{"compound": "C at the asymmetric 35.4° grain boundary (1 -4 1)/(-11 -4 5) (Σ27) in bcc Mo", "system": "lowest arrangement found, 1.58 solute atoms per nm²", "method": "r2SCAN + Landauer transport", "remark": "this method missed its lab check on pure metals' clean boundaries; the solute changed the boundary's structure", "excess specific resistance relative to the clean boundary [fΩ m²]": 0.036, "areal resistance [fΩ m²]": 0.980, "electron reflection coefficient R (mean), (1 -4 1) side incidence [%]": 54.8, "electron reflection coefficient R (mean), (-11 -4 5) side incidence [%]": 54.1, "conductance per area from the Landauer formula [×10¹⁵ S/m²]": 0.5554}
{"compound": "Al at the [1-10]-tilt Σ11 (113) symmetric grain boundary in fcc Ir", "system": "substituting for Ir, 8.16 solute atoms per nm²", "method": "r2SCAN + Landauer transport", "remark": "this method missed its lab check on pure metals' clean boundaries; may not be converged", "excess specific resistance relative to the clean boundary [fΩ m²]": 0.568, "areal resistance [fΩ m²]": 0.852, "electron reflection coefficient R (mean) [%]": 63.4, "conductance per area from the Landauer formula [×10¹⁵ S/m²]": 0.7446}
{"compound": "Sn substituting for Si at the Σ11 (113)[1-10] symmetric tilt grain boundary in fluorite CoSi2", "system": "2.13 solute atoms per nm²", "method": "PBEsol + Landauer transport", "remark": "the same calculation in r2SCAN missed its lab check on pure metals' clean boundaries; may not be converged", "excess specific resistance relative to the clean boundary [fΩ m²]": 0.050, "areal resistance [fΩ m²]": 1.92, "electron reflection coefficient R (mean) [%]": 60.9, "conductance per area from the Landauer formula [×10¹⁵ S/m²]": 0.3169}
{"compound": "Co substituting for Ru at the Σ3 (112)[1-10] symmetric tilt grain boundary in CsCl-type RuAl", "system": "4.59 solute atoms per nm²", "method": "LDA + Landauer transport", "remark": "the same calculation in r2SCAN missed its lab check on pure metals' clean boundaries; the solute changed the boundary's structure; what a magnetic solute adds depends strongly on the functional; may not be converged", "excess specific resistance relative to the clean boundary [fΩ m²]": 0.419, "areal resistance [fΩ m²]": 1.04, "electron reflection coefficient R (mean) [%]": 58.7, "conductance per area from the Landauer formula [×10¹⁵ S/m²]": 0.5657}
{"compound": "interstitially dissolved carbon at the asymmetric 22° boundary between (10 -9 -1 7) and (5 -11 6 7) facing planes in hcp ruthenium", "system": "site ranked 1 of 101 from the most stable by a learned potential, 0.84 solute atoms per nm²", "method": "r2SCAN + Landauer transport", "remark": "this method missed its lab check on pure metals' clean boundaries; the solute changed the boundary's structure; may depend on the cell's size; may not be converged", "excess specific resistance relative to the clean boundary [fΩ m²]": -0.024, "areal resistance [fΩ m²]": 0.638, "electron reflection coefficient R (mean), (10 -9 -1 7) side incidence [%]": 49.8, "electron reflection coefficient R (mean), (5 -11 6 7) side incidence [%]": 50.9, "conductance per area from the Landauer formula [×10¹⁵ S/m²]": 0.7892}
{"compound": "Al at the Σ13 (320)[001] symmetric tilt grain boundary in fcc Cu", "system": "substituting for Cu, 4.34 solute atoms per nm²", "method": "PBEsol + Landauer transport", "remark": "the same calculation in r2SCAN missed its lab check on pure metals' clean boundaries; may not be converged", "excess specific resistance relative to the clean boundary [fΩ m²]": 0.048, "areal resistance [fΩ m²]": 0.163, "electron reflection coefficient R (mean) [%]": 16.0, "conductance per area from the Landauer formula [×10¹⁵ S/m²]": 0.9798}
{"compound": "Ta-substituted (112)[1-10] STGB (Mo site) of C11b MoSi2", "system": "2.44 solute atoms per nm²", "method": "PBEsol + Landauer transport", "remark": "the same calculation in r2SCAN missed its lab check on pure metals' clean boundaries; may not be converged; sensitive to the cell, as the crystal has few channels", "excess specific resistance relative to the clean boundary [fΩ m²]": 14.4, "areal resistance [fΩ m²]": 28.1, "electron reflection coefficient R (mean) [%]": 80.2, "conductance per area from the Landauer formula [×10¹⁵ S/m²]": 0.02858}
{"compound": "Si substituting for Al at the Σ11 (113)[1-10] symmetric tilt grain boundary in L12 Al3Sc", "system": "1.81 solute atoms per nm²", "method": "r2SCAN + Landauer transport", "remark": "this method missed its lab check on pure metals' clean boundaries; may not be converged", "excess specific resistance relative to the clean boundary [fΩ m²]": -0.010, "areal resistance [fΩ m²]": 1.73, "electron reflection coefficient R (mean) [%]": 49.7, "conductance per area from the Landauer formula [×10¹⁵ S/m²]": 0.2877}
{"compound": "C solute at the Rh Σ5(210)[001] STGB (fcc)", "system": "interstitial, 3.1 solute atoms per nm²", "method": "r2SCAN + Landauer transport", "remark": "this method missed its lab check on pure metals' clean boundaries; may not be converged", "excess specific resistance relative to the clean boundary [fΩ m²]": 0.067, "areal resistance [fΩ m²]": 0.376, "electron reflection coefficient R (mean) [%]": 47.0, "conductance per area from the Landauer formula [×10¹⁵ S/m²]": 1.249}
{"compound": "Cl substituting for Si at the (111) twin boundary in MnP-type NiSi", "system": "0.88 solute atoms per nm²", "method": "PBEsol + Landauer transport", "remark": "the same calculation in r2SCAN missed its lab check on pure metals' clean boundaries; may not be converged", "excess specific resistance relative to the clean boundary [fΩ m²]": 0.16, "areal resistance [fΩ m²]": 1.63, "electron reflection coefficient R (mean) [%]": 50.4, "conductance per area from the Landauer formula [×10¹⁵ S/m²]": 0.3082}
{"compound": "boron incorporated interstitially at the boundary between (131) twins in the C54 phase of TiSi2", "system": "2.74 solute atoms per nm², with a the shortest axis and c the longest", "method": "r2SCAN + Landauer transport", "remark": "this method missed its lab check on pure metals' clean boundaries; may not be converged", "excess specific resistance relative to the clean boundary [fΩ m²]": -0.17, "areal resistance [fΩ m²]": 1.77, "electron reflection coefficient R (mean) [%]": 52.5, "conductance per area from the Landauer formula [×10¹⁵ S/m²]": 0.2961}
{"compound": "Cu substituting for Ni at the Σ3 (112)[1-10] symmetric tilt grain boundary in CsCl-type NiAl", "system": "4.98 solute atoms per nm²", "method": "r2SCAN + Landauer transport", "remark": "this method missed its lab check on pure metals' clean boundaries; may not be converged", "excess specific resistance relative to the clean boundary [fΩ m²]": 0.032, "areal resistance [fΩ m²]": 0.323, "electron reflection coefficient R (mean) [%]": 25.3, "conductance per area from the Landauer formula [×10¹⁵ S/m²]": 0.7822}
{"compound": "interstitial carbon in the asymmetric (-5 -3 4)/(-3 2 1) boundary with 31° misorientation in θ-phase CuAl2", "system": "site ranked 13 of 95 from the most stable by a learned potential, 0.91 solute atoms per nm²", "method": "PBEsol + Landauer transport", "remark": "the same calculation in r2SCAN missed its lab check on pure metals' clean boundaries", "excess specific resistance relative to the clean boundary [fΩ m²]": 0.070, "areal resistance [fΩ m²]": 1.00, "electron reflection coefficient R (mean), (-5 -3 4) side incidence [%]": 50.3, "electron reflection coefficient R (mean), (-3 2 1) side incidence [%]": 48.7, "conductance per area from the Landauer formula [×10¹⁵ S/m²]": 0.4943}
{"compound": "Si at the Σ3 (112)[1-10] symmetric tilt grain boundary in fcc Al", "system": "substituting for Al, 2.56 solute atoms per nm²", "method": "LAK + Landauer transport", "remark": "the same calculation in r2SCAN missed its lab check on pure metals' clean boundaries; the solute changed the boundary's structure; may not be converged", "excess specific resistance relative to the clean boundary [fΩ m²]": -0.014, "areal resistance [fΩ m²]": 0.336, "electron reflection coefficient R (mean) [%]": 31.8, "conductance per area from the Landauer formula [×10¹⁵ S/m²]": 0.9456}